First-principles data

Within SG4, Nb4BC (Fdd2) (remark: doubtful: it includes the strain energy of another functional's geometry) is found to have an energy of mixing ΔE_mix (reference states: Nb2C and Nb2B, both in space group Pnnm) of -6.136 meV per atom.